First-principles data

RPA@r2SCAN predicts that NaScBi2O6 in R3 has a ΔE_f of -1.90 eV atom⁻¹. PET-OMat-S (machine-learned potential) gives Al7PAs6 in R3m a ΔE_f of -0.50 eV atom⁻¹.